Compound & Case & Method & Remark & Result \\
\hline
La4Rh3/3C-SiC (100) stack & - & r2SCAN & - & interfacial energy γ 1.43 J/m2 \\
InNbO4 (010) [P2/c]/BaWO4 (101) [I41/a] junction & - & r²SCAN+rVV10 & - & W_sep 0.72 J/m2; minimum interfacial distance 2.21 Å; interfacial dipole shift 1.82 eV \\
P4/nmm HfSiS(001) on Fd-3m Ge(100) & - & r²SCAN+rVV10 & this method failed a lab check: work of separation & W_sep 0.71 J/m2 \\
CaGe/GaN (0001) stack & - & r²SCAN with HSE06 band edges & this method failed its lab check & Schottky barrier height for electrons 0.86 eV; Schottky barrier height for holes 2.29 eV \\
interfacial phosphorus impurity on silicon lattice sites, PtSi(110) on Si(111) & 2D concentration of 1.3×10¹⁴ atoms per cm² & r2SCAN & an idealized interface; this method failed its lab check & relative energy (Si site in bulk-like PtSi vs. main interface site) 1.12 eV \\
C2/m Ni3Sn4(001) on Fm-3m NiO(100) & - & r²SCAN+rVV10 & - & minimum interfacial distance 2.06 Å; interfacial dipole shift 1.00 eV \\
1L-WSeS/1L-PtTeS & - & r²SCAN+rVV10 with HSE06 band edges & - & conduction-band offset (WSeS minus PtTeS) 1.192 eV \\
TiRu/Ge (100) stack & - & r²SCAN with HSE06 band edges & this method failed its lab check & Schottky barrier height for electrons 0.55 eV; Schottky barrier height for holes 0.10 eV \\
Y2Au/Ge (110) stack & - & r2SCAN & - & interfacial energy γ -0.92 J/m2 \\
Y3Si5/Si (111) stack, with H segregation & - & r²SCAN with HSE06 band edges & this method failed its lab check & Schottky barrier height for electrons 0.26 eV; Schottky barrier height for holes 0.86 eV \\
Nb5Sb4/CdSe (0001) stack & - & r²SCAN with HSE06 band edges & this method failed its lab check & Schottky barrier height for electrons -0.19 eV; Schottky barrier height for holes 1.61 eV \\
NiSi2/CdZnTe2 (001) stack & - & r²SCAN with HSE06 band edges & this method failed a lab check: a barrier's change between two contacts on one III–V crystal; this method failed a lab check: a barrier's change between two nitrides or other such compounds on Si or Ge & Schottky barrier height for electrons 0.68 eV; Schottky barrier height for holes 0.79 eV \\
Fm-3m Ir(111) on F-43m AlAs(111)A & - & r²SCAN+rVV10 with HSE06 band edges & this method failed a lab check: a barrier's change between two metals on one substrate & Schottky barrier height for electrons 1.32 eV; Schottky barrier height for holes 0.66 eV \\
WSi2/BeTe (110) stack & - & r²SCAN with HSE06 band edges & this method failed a lab check: a barrier's change between two contacts on one III–V crystal; this method failed a lab check: a barrier's change between two nitrides or other such compounds on Si or Ge & Schottky barrier height for electrons 1.75 eV; Schottky barrier height for holes 0.66 eV \\
two-layer CrI3 & - & r²SCAN+rVV10 & - & work of separation W_sep 0.213 J/m2; interfacial shear stiffness 9.7 GPa/nm; interlayer gap between outermost atomic planes 3.527 Å \\
S-terminated Ti2SC (0001)–Ir (111) interface & - & r²SCAN+rVV10 & this method failed its lab check & W_sep 1.90 J/m2; metal–substrate work of adhesion Wa (not exceeding 2σ_metal) 1.90 J/m2; wetting angle 110 deg \\